First-principles data

[r²SCAN on HSE06 geometries] 2H-AlN, S–Zr defect pair (S_{N}–Zr_{Al}), charge +1, spin 1/2, about Cs symmetry, nucleus: Al with 3 N at 1.85 to 1.86 Å and 1 S at 2.20 Å, 3.83 Å from the atom with the most spin: ²⁷Al CQ = 11.0 MHz, Voronoi spin population of the atom = 0.019 electrons
[HSE06] sapphire (Al₂O₃), La–vacancy defect pair (La_{Al}–v_{O}), charge +1, spin 1/2, about C1 symmetry, nucleus: Al with 5 O at 1.81 to 1.96 Å, with the most spin: ²⁷Al CQ = 2.81 MHz, EFG asymmetry (Vxx − Vyy)/Vzz = 0.80, Voronoi spin population of the atom = 0.259 electrons, l = 0 projected spin population in the atom's PAW sphere = 0.026 electrons, l = 1 component of the spin population in the atom's PAW sphere = 0.041 electrons, atomic d spin population ρd (PAW sphere) = 0.015 electrons